First-principles data

According to r²SCAN, the (111) surface of Cu2Mn3Se4 [P-43m] (remark: may be polar) has an E_surf of 0.61 J/m2.

According to HSE, Ba6In4NOF25 [Pm, no. 6] has a computed band gap Eg of 3.12 eV.

According to r2SCAN+rVV10, PrZrCl7 [C2/m, no. 12] (remark: 4f levels left out) has a computed band gap Eg of 3.06 eV.

At the r²SCAN level, Rb4Ho4TcGe [P21/m, no. 11] (remark: 4f moments left out; the magnetic order is undecided) shows a site magnetic moment (max.) of 0.10 μB, a volume magnetization μ0M of 0.01 T and a magnitude of the spin polarisation of the Fermi-level density of states of 9 %.

At the r2SCAN+U+rVV10 level, copper trifluoride [R-3c, no. 167] shows a K0 of 62 GPa.

According to r2SCAN+U, BaCo2GeO6 [P-1, no. 2] (no spin) has a volumetric mass density of 5.40 g/cm³.

According to r²SCAN, Sr4TaP [P-3m1, no. 164] has a volume of 43.8 A^3/atom.

According to r²SCAN, Pd2HfO5 [P2/m, no. 10] (no spin) has a volumetric mass density of 8.27 g/cm³, an E_coh of 5.27 eV/atom and a DOS at EF of 0.119 per eV per atom.

At the r2SCAN+rVV10 level, Ag2ScCl7 [C2/m, no. 12] shows a volume of 24.5 A^3/atom.

According to r²SCAN, Ni3Al3Ge4 [Im-3m] has a volumetric mass density of 6.18 g/cm³, an E_coh of 4.21 eV/atom and a DOS at EF of 0.326 per eV per atom.

According to r²SCAN, Cr3Fe3BeGe2 [P-62m, no. 189] has a volume of 13.0 A^3/atom.

According to r²SCAN, Ga5Ge3 [C2, no. 5] has a volumetric mass density of 5.57 g/cm³, a formation energy with respect to competing phases of 67 meV per atom, an E_coh of 3.16 eV/atom and a DOS at EF of 0.22 per eV per atom.

At the r²SCAN level, InSi6 [P-3m1] shows a volume of 21.3 A^3/atom.

According to r²SCAN, Ba2SnO3 [P63/mcm, no. 193] has a magnetic moment of 0.00 Bohr magnetons per atom.

At the r²SCAN level, Ba3Tc2O7 [I4/mmm, no. 139] shows a magnetic moment of 0.00 Bohr magnetons per atom.

According to r²SCAN, Nb2Fe [Imma] has a volumetric mass density of 8.45 g/cm³, a formation energy with respect to competing phases of 99 meV per atom, an E_coh of 5.76 eV/atom and a DOS at EF of 0.75 per eV per atom.

At the r2SCAN+rVV10 level, CuSn2O3 [P21/c, no. 14] shows a formation energy from the elements of -1.41 eV/atom.

At the r2SCAN+rVV10 level, Pd3Sn2S2 [R-3m, no. 166] shows a formation energy from the elements of -0.45 eV/atom.

According to r²SCAN, W6B [Fmmm] has a magnetic moment of 0.00 Bohr magnetons per atom.

At the HSE level, Ba2La4Al3Ti2WO18 [P-3, no. 147] shows a volumetric mass density of 6.94 g/cm³.

At the r2SCAN+U level, nickel(II) pyrovanadate [Fdd2, no. 43] shows a magnetic moment of 0.00 Bohr magnetons per atom.

At the r²SCAN level, the (112) surface of HfMnP [Pnma, no. 62] shows an E_surf of 1.94 J/m2.

According to r2SCAN+rVV10, Li9Fe10Se12S8 [I-4] has a volumetric mass density of 3.63 g/cm³, a formation energy with respect to competing phases of 33 meV per atom, an E_coh of 3.87 eV/atom and a DOS at EF of 0.30 per eV per atom.

At the the RPA on the bulk modulus (on r2SCAN's orbitals) level, Hf2W3Mo2Zn [P4/mmm, no. 123] shows a bulk modulus K calculated within the RPA of 197 GPa.

According to r2SCAN+rVV10, Ag2InSbO6 [P-1, no. 2] (remark: the magnetic order is undecided) has a site magnetic moment (max.) of 0.18 μB, a volume magnetization μ0M of 0.00 T, a magnitude of the spin polarisation of the Fermi-level density of states of 0.00 % and an energy advantage of parallel spin alignment over the best alternative arrangement of -1 meV per magnetic atom.

According to r²SCAN, Ga4O3 [Pca21, no. 29] has a volumetric mass density of 5.17 g/cm³, a formation energy with respect to competing phases of 54 meV per atom, an E_coh of 4.30 eV/atom and a DOS at EF of 0.05 per eV per atom.

At the PBEsol+DMFT at 600 K with a fixed double counting, paramagnetic level, TiAl3-type VPd3 (double counting: fixed, kelvin: 600) shows an energy gap from paramagnetic DMFT of 0.0 eV, a DMFT mass enhancement 1/Z of 1.70, a coefficient of the T-linear electronic heat capacity per formula unit in DMFT of 14.3 mJ/(mol K²), a maximum persistent local magnetic moment along one axis in the paramagnetic state (DMFT) of 0.90 μB and a largest instantaneous local magnetic moment along one axis from DMFT of 2.15 μB.

At the r²SCAN level, Tl3LuCd4Zn6Mn2Sc2S18 [P-3m1, no. 164] shows a K0 of 62 GPa.

According to r2SCAN+U, BaTi2O4 [Amm2, no. 38] has a volumetric mass density of 5.61 g/cm³, a formation energy with respect to competing phases of 44 meV per atom and a DOS at EF of 0.06 per eV per atom.

According to r²SCAN, CuGe3 [R-3m] has a formation energy with respect to competing phases of 41 meV per atom and a DOS at EF of 0.21 per eV per atom.

At the r2SCAN+U level, BiFe2CrO6 [R3, no. 146] shows a K0 of 172 GPa.

According to r2SCAN+rVV10, the (11-20) surface of Al7Te10 [R32, no. 155] has an E_surf of 0.30 J/m2.